Computed values

Q: What does transition-state theory on optB88-vdW//r2SCAN+rVV10 give for MoO2Cl2 adsorbed on a full inhibitor layer of trimethoxy(propyl)silane (bound by Si(nPr)(OMe)3 + H* → SiC5H13O2* + CH4O; 2.0 per nm²), less one molecule per cell, on amorphous WO3 with 4.1 OH per nm² (a model of tungsten's native oxide) (1.46 nm² cell, gas at 10 Pa) (remark: not checked against measurements; one patch of a glass that a learned potential made; with estimated vibrations)?
A: The log10 of the equilibrium fractional coverage by the intact molecule, ignoring reactions (400 °C) is -7.1.

Task: estimate the transition-state theory on optB88-vdW//r2SCAN+rVV10 result for the reaction InMe3 → InMe2* + Me* (InMe3 = trimethylindium) at a full inhibitor layer of aniline (bound by aniline → C6H6N* + ½ H2; 4.5 per nm²) on bare (100) face of TiN (surface cell area 1.78 nm², p = 10 Pa) (remark: not checked against measurements; a higher saddle may lie on the way; no saddle was found; the product can fall back, so it assumes a further step that takes 1 s; the products lie above the transition state; with estimated vibrations).
Answer: log10 of the net rate per site in s⁻¹, ignoring competing reactions (150 °C) -36.1, log10 of the net rate per site in s⁻¹, ignoring competing reactions (250 °C) -32.0 and log10 of the net rate per site in s⁻¹, ignoring competing reactions (350 °C) -29.1

Task: estimate the transition-state theory on optB88-vdW//r2SCAN+rVV10 result for the reaction C7H18NSi* + H2 → SiMe3(NEt2) + H* at a full inhibitor layer of (diethylamino)trimethylsilane (bound by SiMe3(NEt2) → SiC7H18N* + ½ H2; 1.9 per nm²) on Ru (0001), bare (surface cell area 1.57 nm², p = 10 Pa) (remark: r2SCAN+rVV10 missed its lab check on layers' densities and losses; includes a rearrangement of the surface; the adsorbed molecule has a nearly broken bond; the saddle covers only part of the step).
Answer: Arrhenius activation energy of the reaction from the adsorbed state (250 °C) 0.08 eV and log10 of the rate constant of the reaction from the adsorbed state in s⁻¹ (250 °C) 12.3

Q: What does transition-state theory on optB88-vdW//r2SCAN+rVV10 give for the reaction [C4H7O2]* + HfCp(NMe2)3 → NMe2* + [C4H7O2]Hf(C5H5)(NMe2)2* (HfCp(NMe2)3 = (cyclopentadienyl)tris(dimethylamido)hafnium) at a full inhibitor layer of butanoic acid (bound by nPrCOOH → C4H7O2* + ½ H2; 6.1 per nm²), less one molecule per cell, on Cu (111), bare (surface cell area 1.48 nm², p = 10 Pa) (remark: not checked against measurements; a structure isn't fully relaxed; a surface atom is drawn up, over an unknown barrier; from a constrained structure, not a true saddle; the final products' energy is unknown; with estimated vibrations)?
A: The log10 of the net rate per site in s⁻¹, ignoring competing reactions (150 °C) is -35.9, the log10 of the net rate per site in s⁻¹, ignoring competing reactions (250 °C) is -29.6 and the log10 of the net rate per site in s⁻¹, ignoring competing reactions (350 °C) is -25.2.

Task: estimate the rev-vdW-DF2//r2SCAN+rVV10 result for the reaction O-H* + HfCpCl3 → O-HfCl3* + CpH (HfCpCl3 = trichloro(cyclopentadienyl)hafnium) at a full inhibitor layer of butanethiol (bound by BuSH + OH* → C4H9S* + H2O; 3.3 per nm²), less one molecule per cell, on amorphous HfO2 with 6.7 OH per 100 Å² of surface (supercell area of 1.19 nm²) (remark: not checked against measurements; one patch of a glass that a learned potential made).
Answer: transition-state energy (relative to the separated reactants) 0.12 eV, activation barrier (from the adsorbed state) 1.41 eV, shift of the transition-state energy by the inhibitor (inhibited less uninhibited surface, each at its best site) 1.02 eV, reaction energy (from the separated reactants to the adsorbed products) -0.39 eV and reaction energy (from the separated reactants to the separated products) -0.59 eV

Task: estimate the transition-state theory on rev-vdW-DF2//r2SCAN+rVV10 result for the reaction Al(iBu)3 → Al(iBu)2* + iBu* (Al(iBu)3 = triisobutylaluminium) at a full inhibitor layer of aniline (bound by aniline → C6H6N* + ½ H2; 2.6 per nm²), less one molecule per cell, on bare Mo(110) (1.54 nm² cell, gas at 10 Pa) (remark: not checked against measurements; the product can fall back, so it assumes a further step that takes 1 s; with estimated vibrations).
Answer: log10 of the net rate per site in s⁻¹, ignoring competing reactions (150 °C) 1.5, log10 of the net rate per site in s⁻¹, ignoring competing reactions (250 °C) 0.0 and log10 of the net rate per site in s⁻¹, ignoring competing reactions (350 °C) -2.5

Task: estimate the optB88-vdW//r2SCAN+rVV10 result for the reaction [C8H18O3P]H* + Hf(NMe2)4 → [C8H18O3P]Hf(NMe2)3* + HNMe2 (Hf(NMe2)4 = tetrakis(dimethylamido)hafnium) at a full inhibitor layer of octylphosphonic acid (bound by OctPO3H2 → PC8H18O3* + ½ H2; 5.4 per nm²) on W (110), bare (supercell area of 1.48 nm²) (remark: not checked against measurements; from a constrained structure, not a true saddle).
Answer: transition-state energy (relative to the separated reactants) 8.39 eV and activation barrier (from the adsorbed state) 9.22 eV

Task: estimate the transition-state theory on rev-vdW-DF2//r2SCAN+rVV10 result for tetrakis(dimethylamido)hafnium adsorbed on a full inhibitor layer of butanethiol (bound by BuSH → C4H9S* + H*; 4.4 per nm²) on bare NiSi(010) surface, indexed in Pnma with b as the shortest axis (supercell area of 1.13 nm²) (remark: not checked against measurements; crowded by its periodic images; the slab has a lower form; with estimated vibrations).
Answer: log10 of the rate constant of molecular desorption in s⁻¹ (150 °C) 12.3

Task: estimate the transition-state theory on optB88-vdW//r2SCAN+rVV10 result for butanethiol adsorbed on bare cubic TaN(100), distorted (1.54 nm² cell, gas at 10 Pa) (remark: not checked against measurements; a structure isn't fully relaxed; its electronic state is in doubt; the ideal slab's distortion is peculiar to this cell).
Answer: log10 of the equilibrium fractional coverage by the intact molecule, ignoring reactions (250 °C) -1.6

Task: estimate the optB88-vdW//r2SCAN+rVV10 result for the reaction O-H* + MoCl5 → O-MoCl4* + HCl at a full inhibitor layer of phenol (bound by phenol + OH* → C6H5O* + H2O; 4.1 per nm²), less one molecule per cell, on amorphous SiO2 with 4.1 OH per 100 Å² of surface (supercell area of 1.45 nm²) (remark: not checked against measurements; one patch of a glass that a learned potential made; the slab has a lower form).
Answer: transition-state energy (relative to the separated reactants) 1.47 eV, activation barrier (from the adsorbed state) 2.34 eV, shift of the transition-state energy by the inhibitor (inhibited less uninhibited surface, each at its best site) 2.09 eV, reaction energy (from the separated reactants to the adsorbed products) 1.16 eV and reaction energy (from the separated reactants to the separated products) 0.96 eV

Q: What does optB88-vdW//r2SCAN+rVV10 give for the reaction Hf(MeCp)2Me(OMe) → Hf(MeCp)2(OMe)* + Me* (with one of the surface's OH pulled off it and onto the Hf in the product's settled form, so that the unit has no bond to the surface; Hf(MeCp)2Me(OMe) = methoxo(methyl)bis(methylcyclopentadienyl)hafnium) on amorphous InGaZnO4 with 6.9 OH per nm² (1.16 nm² cell) (remark: not checked against measurements; a product has no bond to the surface, and might desorb; one patch of a glass that a learned potential made; the slab has a lower form)?
A: The reaction energy (from the separated reactants to the adsorbed products, with the surface annealed) is -2.68 eV.

Q: What does transition-state theory on r2SCAN+rVV10 give for the reaction Ru(tmm)(CO)3 → Ru(tmm)(CO)2* + CO (Ru(tmm)(CO)3 = tricarbonyl(trimethylenemethane)ruthenium) at a full inhibitor layer of butylphosphonic acid (bound by BuPO3H2 + OH* → PC4H10O3* + H2O; 4.7 per nm²) on amorphous Ta2O5 with 4.7 OH per 100 Å² of surface (surface cell area 1.27 nm², p = 10 Pa) (remark: not checked against measurements; a structure isn't fully relaxed; from a constrained structure, not a true saddle; one patch of a glass that a learned potential made; other bonds change too; the inhibitors move aside, over an unknown barrier; the slab has a lower form; with estimated vibrations)?
A: The log10 of the rate constant of the reaction from the adsorbed state in s⁻¹ (250 °C) is -80.9.

Task: estimate the transition-state theory on ωB97M-V//r2SCAN+rVV10 result for Ge2H6 adsorbed on H-passivated Si(110) with a single H bonded to every outermost Si atom (surface cell area 1.25 nm², p = 10 Pa) (remark: not checked against measurements).
Answer: log10 of the equilibrium fractional coverage by the intact molecule, ignoring reactions (250 °C) -9.0

Task: estimate the HSE06-D3(BJ)//r2SCAN+rVV10 result for the reaction Ru(tmm)(CO)3 → Ru(tmm)(CO)2* + CO (Ru(tmm)(CO)3 = tricarbonyl(trimethylenemethane)ruthenium) at a full inhibitor layer of ethanol (bound by EtOH + OH* → C2H5O* + H2O; 5.7 per nm²), less one molecule per cell, on Co native oxide surface model: wurtzite CoO(0001), 5.7 OH/nm², all bridging (supercell area of 1.40 nm²) (remark: not checked against measurements).
Answer: reaction energy (from the separated reactants to the adsorbed products) 1.91 eV and reaction energy (from the separated reactants to the separated products) 1.92 eV

Q: What does transition-state theory on rev-vdW-DF2//r2SCAN+rVV10 give for the reaction O-H* + MoCl5 → O-MoCl4* + HCl at a full inhibitor layer of bis(dimethylamino)dimethylsilane (bound by SiMe2(NMe2)2 + H* → SiC4H12N* + C2H7N; 2.0 per nm²) on amorphous MoO3 with an OH density of 4.1 nm⁻², as a model of native Mo oxide (surface cell area 1.46 nm², p = 10 Pa) (remark: not checked against measurements; a structure isn't fully relaxed; from a constrained structure, not a true saddle; its electronic state is in doubt; one patch of a glass that a learned potential made; with estimated vibrations)?
A: The Arrhenius activation energy of the reaction from the adsorbed state (400 °C) is 0.70 eV and the log10 of the rate constant of the reaction from the adsorbed state in s⁻¹ (400 °C) is 8.9.

Q: What does ωB97M-V//r2SCAN+rVV10 give for the reaction Ge-H* + B2H6 → Ge-B2H5* + H2 on H-terminated Si0.5Ge0.5(100)-(2×1) (one H per dimer atom) (supercell area of 1.22 nm²) (remark: r2SCAN+rVV10 missed its lab check on barriers; one random arrangement of the alloy; other bonds change too)?
A: The activation barrier (from the adsorbed state) is 1.46 eV and the transition-state energy (relative to the separated reactants) is 1.19 eV.

Q: What does r2SCAN+rVV10 give for MoCl5 adsorbed on a full inhibitor layer of butyltrihydroxysilane (bound by Si(nBu)(OH)3 + NH2* → SiC4H11O3* + NH3; 3.4 per nm²) on amorphous Si3N4 with 4.3 NH2 and 4.3 NH per nm² (1.16 nm² cell) (remark: its electronic state is in doubt; one patch of a glass that a learned potential made; the slab has a lower form)?
A: The shortest distance from the molecule's Cl to an inhibitor's H is 2.57 Å, the height of the precursor's Mo above the undisturbed layer's top heavy atom is 0.7 Å and the net Bader charge of the adsorbed molecule is -0.09 e.

Task: estimate the r2SCAN+rVV10 result for the reaction Ru(tmm)(CO)3 → Ru(tmm)(CO)2* + CO (Ru(tmm)(CO)3 = tricarbonyl(trimethylenemethane)ruthenium) on GaN(0001) with 75% of the surface Ga atoms bearing OH and 25% bearing H2O (supercell area of 1.05 nm²) (remark: not checked against measurements; the polar slab has an unscreened field; the slab has a lower form).
Answer: reaction energy (from the separated reactants to the adsorbed products) 0.80 eV, reaction energy (from the separated reactants to the separated products) 0.93 eV and desorption energy of the gaseous product 0.14 eV